Calculated properties

Calculations on the gas-phase ion-pair formation e⁻ + Mg(NH2)(NEtMe) → Mg(NH2)⁻ + NEtMe⁺ (rearranged) + e⁻ with ωB97M-V//ωB97X-D3(BJ) (remark: not checked against measurements) yield a minimum energy thermochemically required for the reaction at 0 K of 7.13 eV.
Calculations on Si–O bond scission by water in the aqueous phase for silicon oxynitride modeled as the Si(NH<sub>2</sub>)<sub>3</sub>-OSiH<sub>3</sub> cluster (in neat water with 3 additional explicit waters, associative route) with PBE0-D3(BJ)/SMD//B3LYP-D4 (remark: this method missed its lab check; probably overstates the barrier, as another protonated group would leave first) yield a free energy of activation ΔG<sub>act</sub> (25 °C, max. rise from reactants or any prior minimum, even off-path) of 76.5 kJ/mol and a log10(k<sub>Eyring</sub>/s⁻¹) per bond at 25 °C in pure water of -0.6.
With harmonic transition-state theory on rev-vdW-DF2, we obtain for the loss of one H atom from adsorbed CH<sub>3</sub>NC(CH<sub>3</sub>)NCH<sub>2</sub> to the Ru(0001) surface, leaving CH<sub>3</sub>NC(CH<sub>3</sub>)NCH* and H* (remark: this method missed its lab check on barriers) a log10 k<sub>f</sub>(200 °C) in s⁻¹ of 9.4, a log10 k<sub>f</sub>(300 °C) in s⁻¹ of 10.0, a log10 k<sub>f</sub>(400 °C) in s⁻¹ of 10.5, a log10 of the site-normalized backward rate constant in s⁻¹ at unit coverages, 300 °C of 7.2 and a base-10 logarithm of the reactive sticking coefficient at 300 °C of 0.0.
With r²SCAN+rVV10//rev-vdW-DF2, we obtain for H2 adsorbed on Ir(111) precovered with 2.5 (EtCp) per nm² (1.61 nm² cell) (remark: the same calculation in rev-vdW-DF2 missed its lab check on clean surfaces; it may split as it lands) an adsorption energy E<sub>ads</sub> (negative = bound) of -0.10 eV.
With HSE06 hybrid DFT, we obtain for an H interstitial near where Al<sub>2</sub>O<sub>3</sub> meets the (0001) face of GaN (3.7 Å inside the amorphous Al<sub>2</sub>O<sub>3</sub> from interface 1, where it meets the Ga face (0001) of GaN, charge +1 geometry bonded to 1 O, charge -1 geometry bonded to 2 Al) (remark: one site in one model; shallow levels aren't counted; its depth differs with its charge) a most stable defect charge state with the Fermi energy at the valence-band maximum of GaN of 1 e and a thermodynamically stable charge state at E<sub>F</sub> = E<sub>CBM</sub> in GaN of -1 e.
With RPBE//rev-vdW-DF2, we obtain for MoCl<sub>5</sub>* dissociation to MoCl<sub>4</sub>* + Cl* on Cl/Mo(110) with an initial coverage of 5.3 Cl atoms/nm² (cell cross-section 1.12 nm^2) (remark: the layer rearranges into a higher form than its reference, and a lower one may exist; the barrier may be too low, as DFT didn't follow the whole path; the clean surface's value is doubtful) a change in transition-state energy from the clean surface, with both energies relative to the gas of 2.65 eV.
With RPBE on r²SCAN+rVV10 geometries, we obtain for a w-Al<sub>0.67</sub>Sc<sub>0.33</sub>N(0001) capacitor (Pt(111) electrodes, shorted, V = 0) (8 cation planes thick, ordered alloy with zigzag chains of the rarer cation, fcc Pt strained to fit the film, abrupt single-domain model, with 1/3 N removed and 1/3 O added for each outermost cation at its top interface) (remark: not checked against measurements) an up-minus-down polarization difference in n-type SBH, averaged over both electrodes of -0.45 eV and an E<sub>up</sub> − E<sub>down</sub> per unit area of 0.10 J/m2.
Calculations on cubic Rh<sub>2</sub>Y in Fd-3m (DFT-r2SCAN optimised crystal structure) with r2SCAN meta-GGA yield a product of bulk resistivity and electron mean free path, ρ₀λ, for constant mean free path of 16.3 ×10⁻¹⁶ Ω m².
Calculations on polar orthorhombic (Pca21) ZrO2 with Ca on 3.12% of the cation sites and compensating vacancies on 1.56% of the O sites ((111) film at +2% biaxial strain, one quasi-random Zr31CaO63 cell, uniform polarization reversal with oxygen crossing the cation planes, through Pbcm) with DFT-LDA (remark: not checked against measurements) yield a ferroelectric switching energy barrier of 144.8 meV per formula unit, a ΔE between final and initial polarization states, E<sub>final</sub> − E<sub>initial</sub>, with dopants kept on their original sites of -0.5 meV per formula unit and a P<sub>sp</sub> (half the switching charge along c) of 69.0 μC/cm2.
With PBE0-D3(BJ), we obtain for the gas-phase reaction WOCl4 → WOCl3 + Cl an enthalpy change for the reaction at 298 K of 286.5 kJ/mol and an entropy change on reaction at a temperature of 298 K and a pressure of 1 bar of 162 J/(mol K).
With rev-vdW-DF2 with spin-orbit coupling, we obtain for a 5-layer stack of BN in Ab Ca Bc Ab Ba stacking (sites labeled bottom to top, uppercase for anions and lowercase for cations) (remark: not checked against measurements) a VBM relative to the vacuum level above (at 0.95 of the way from Γ to K) of -6.040 eV, a layer 1 contribution to the VBM (layers counted from the bottom) of 0.00 %, a layer 2 contribution to the VBM (layers counted from the bottom) of 0.00 %, a layer 3 contribution to the VBM (layers counted from the bottom) of 1 %, a layer 4 contribution to the VBM (layers counted from the bottom) of 37 % and a layer 5 contribution to the VBM (layers counted from the bottom) of 63 %.
Calculations on an In atom (bonded to 6 O; 3.56 Å from the defect) at interstitial H (charge -1; as a hydroxyl; nearest metals Ga at 2.4 Å, Zn at 2.7 Å, In at 2.7 Å, Ga at 2.9 Å and Ga at 3.0 Å) in amorphous InGaZnO4 with r2SCAN meta-GGA (remark: not checked against measurements; a learned potential made the glass; metals trap two of the electrons, and in HSE06 such forms are almost never as stable as charge +1; includes a lasting rearrangement of the glass; without the cell's charged background, about 0.2 eV higher per unit of positive charge; with the core hole its sign may differ) yield an initial-state indium 1s core-electron binding energy minus its mean value in the film without defects of -0.15 eV and a defect-induced initial-state shift in the In 1s binding energy of the same atom of 0.07 eV.
Calculations on the gas-phase reaction between TaF<sub>5</sub> and atomic H yielding TaF<sub>4</sub> and HF by abstraction with CCSD(T)//ωB97X-D3(BJ) (remark: the same calculation in ωB97M-V missed its lab check on activation energies; strong spin-orbit coupling is left out; its basis overbinds saddles with such heavy atoms, so the barrier is probably too low) yield a 298 K activation enthalpy for the doublet channel measured from the separated-reactant asymptote of 77.7 kJ/mol.
Calculations on gaseous AlO2 (name: aluminium dioxide) with r²SCAN-D4//ωB97X-D3(BJ) (remark: not checked against measurements) yield a vertical IE of 10.57 eV, a vertical EA of 3.74 eV, an adiabatic EA of 3.90 eV and an anion vertical detachment energy of 3.84 eV.
With RPBE//rev-vdW-DF2, we obtain for the decomposition SiH<sub>2</sub>I* → SiHI* + H* over MnP-structured RhSi (011), Si termination, axes b < a < c a transition-state energy relative to the adsorbed reactant of 0.40 eV.
Calculations on surface decomposition of CH<sub>3</sub>CH* to CH<sub>3</sub>C* + H* on the Si termination of TaSi<sub>2</sub>(10-12) with r²SCAN+rVV10//rev-vdW-DF2 (remark: the same calculation in rev-vdW-DF2 missed its lab check) yield a transition-state energy relative to the adsorbed reactant of 0.47 eV.
With PBE0-D3(BJ)/SMD//B3LYP-D4, we obtain for the SiH-Si + OH⁻ reaction in water (Si–Si cleavage, (111)-like corner of the H-capped Si10 cage) (3 more waters included explicitly, 1 mol dm⁻³ etchant, proceeds directly with no adduct) (remark: this method missed its lab check) a reactant-complex free energy at 25 °C, referenced to the free reactants of 29.2 kJ/mol, a free energy of the first transition state (Si–O bond formation, Si–Si bond breaking and hydrogen transfer) with respect to the isolated reactants at 25 °C of 69.2 kJ/mol, a free energy at 25 °C of the bond-cleaved intermediate with a new group on the centre, relative to the isolated reactants of 32.1 kJ/mol, a ΔG‡(TS2, H transfer) measured from the separated reactants at 25 °C of 58.7 kJ/mol and a ΔG of the product complex vs. separated reactants (25 °C) of -27.0 kJ/mol.
Calculations on one Pt atom on free-standing monolayer h-BN with a four-atom hole (one N and its three neighbours) whose 6 rim atoms are replaced by O (where it lands, in a periodic sheet of 68 atoms) with HSE06+rVV10 on r²SCAN+rVV10 geometries yield a HOMO energy referenced to vacuum at the atom-bearing face of -5.67 eV and a LUMO level, with the atom-side vacuum level as zero of -3.03 eV.
With r2SCAN meta-GGA, we obtain for an In atom (with a share of the trapped electrons; neighbours O at 2.02, 2.11, 2.12 and 2.19 Å; nearest metal Zn at 2.96 Å; 2.21 Å from the defect) at an O vacancy holding one H (charge -1; as H on metal; the missing O was bonded to 3 In and 1 Ga; nearest metals Ga at 1.6 Å, In at 2.2 Å, In at 2.4 Å, In at 2.5 Å and Ga at 3.4 Å) in a-In–Ga–Zn–O with cation ratio In:Ga:Zn = 2:1:2 (remark: such values missed their lab check, which had only other elements; a learned potential made the glass; the structure isn't a minimum in HSE06; it may ionize in a larger cell; metals trap two of the electrons, and in HSE06 such forms are almost never as stable as charge +1; the sign means little, as η is near 1) a C_Q (e²qQ/h) of ¹¹⁵In of -257 MHz and an EFG tensor asymmetry of 0.92.
With DD-PBE0, we obtain for N on O's site in amorphous In-Ga-Zn oxide (In:Ga:Zn = 2:1:3) (at an O site originally bonded to Zn at 1.89 Å, In at 2.05 Å, In at 2.12 Å) (remark: a learned potential made the glass; not checked against measurements, and a related check on crystals missed; a single hole may be bound too weakly; one site in one model) an effective correlation energy U of 0.51 eV.
Calculations on Co(0001) with adsorbed C<sub>6</sub>H<sub>6</sub> with RPBE//rev-vdW-DF2 (remark: the same calculation in rev-vdW-DF2 missed its lab check) yield an adsorption energy E<sub>ads</sub> (negative = bound) of 0.24 eV and an E<sub>f</sub> (vs. CH<sub>4</sub>(g), H<sub>2</sub>(g)) of 7.24 eV.
Calculations on gaseous TiCl3(acac)⁻ (doublet, anion of: (acetylacetonato)trichlorotitanium) with ωB97X-D3(BJ) yield a θ<sub>min</sub>(Cl–Ti–O) of 86 degrees, a largest Cl–Ti–O bond angle of 174 degrees and a ∠O–Ti–O of 82 degrees.
With r²SCAN+rVV10, we obtain for the etch step (*Si)2(*SiCl)SiCl + HCl(g) → (*Si)2SiCl2 + *SiHCl (HCl breaking the Si-Si dimer bond; biaxially strained by -2%) on Si(100)-(2×1), with one Cl on each dimer atom (1.14 nm² cell) (remark: its k-points omit Γ, so the gap may be too wide) a computed electronic band gap of the thin slab prior to the step, with surface states included of 1.44 eV, a computed gap between the highest occupied and lowest unoccupied levels of the thin slab at the TS, including surface states of 1.35 eV and a computed post-reaction thin-slab bandgap (products adsorbed, surface states included) of 1.42 eV.
Calculations on an O atom (bonded to H, and to 3 Cu of the surface) of intact adsorbed OH on pristine Cu(111) (coverage 1.14 × 10¹⁴ cm⁻²) with r²SCAN ΔSCF on r²SCAN+rVV10 geometries yield a binding energy of the O 1s photoemission line (zero at the Fermi level, calibrated using one measured line) of 531.16 eV.
With B2GP-PLYP-D3(BJ)//ωB97X-D3(BJ), we obtain for the MoF<sub>2</sub>Cl<sub>2</sub> + F⁻ channel of DEA to gaseous MoF<sub>3</sub>Cl<sub>2</sub> (remark: not checked against measurements) a minimum energy thermochemically required for the reaction at 0 K of 0.36 eV.
With scalar-relativistic ωB97M-V, we obtain for an isolated La⁰–Tl⁰ atom pair (head-on approach along the lowest potential curve found, at the stated c.m. energy) (remark: not checked against measurements; lacks spin-orbit coupling, which matters here) an apsis of the collision at 1 eV of 2.364 angstrom, an apsis of the collision at 3 eV of 2.187 angstrom, an apsis of the collision at 10 eV of 1.924 angstrom, an apsis of the collision at 30 eV of 1.638 angstrom and an apsis of the collision at 100 eV of 1.313 angstrom.
Calculations on interstitial C in CuAl2 in I4/mcm with r2SCAN meta-GGA yield a point-defect relaxation volume from a 192-site supercell calculation of 7.9 Å3 and a minimum interatomic distance between the defect atom and Al of 1.96 angstrom.
With LC-ωPBE-D3(BJ)/SMD//B3LYP-D4, we obtain for the aqueous cleavage of the Si-Si bond of Si(OH)3-SiH2OH (a cluster model of silicon) by OH⁻ (3 further explicit waters, etchant at 1 mol/L, associative path) (remark: this method missed its lab check) a ΔG of the product complex vs. separated reactants (25 °C) of -138.7 kJ/mol.
With r²SCAN+rVV10, we obtain for Mg-Zr co-doped wurtzite AlN with 4.17% Mg and 4.17% Zr on the cation sites (zero pressure, one Al<sub>44</sub>Mg<sub>2</sub>Zr<sub>2</sub>N<sub>48</sub> SQS) a κ<sub>⊥</sub> (static, perpendicular to c, fixed strain) of 8.13 and a clamped static relative permittivity along the c axis of 9.97.
Calculations on HfO<sub>2</sub>:Ti (Pca2₁, Ti on 6.25% of cation sites) ((111)-oriented film at +3% biaxial strain, single Hf<sub>30</sub>Ti<sub>2</sub>O<sub>64</sub> special quasirandom structure, lowest unconstrained polarization-switching path found for 32 formula units) with r²SCAN+rVV10 (remark: not checked against measurements; the saddle is unconfirmed) yield a ferroelectric switching energy barrier of 24.2 meV per formula unit.
Calculations on the etch step (*O)2SiF2 + CHF3(g) → (*O)SiF3 + *OCHF2 (CHF3 breaking the Si-O back bond; once the site has reacted with 1 HF) on amorphous SiO<sub>2</sub> surface with a coverage of 4.1 OH/nm² (central Si with r(Si–F) = 1.57, 1.58 Å and r(Si–O) = 1.60, 1.61 Å before reaction, scissile bond 1.61 Å, A<sub>cell</sub> = 1.45 nm²) with r²SCAN+rVV10 (remark: one patch of a glass that a learned potential made; one site of one small amorphous model; the surface is metastable, as it has a lower form) yield a zero-point vibrational energy (ZPVE) correction to the pre-reaction adsorption energy of 0.02 eV and a change in zero-point energy from the separated reactants to the product of 0.03 eV.
Calculations on orthorhombic TiSi<sub>2</sub> in Fddd (C54 phase, b < a < c, uniaxial tension along [001], all other stress components relaxed) with DFT (PBEsol) (remark: not checked against measurements; in r2SCAN an instability sets in before the peak) yield a critical engineering strain ε<sub>c</sub> at peak tensile stress of 22.5 %.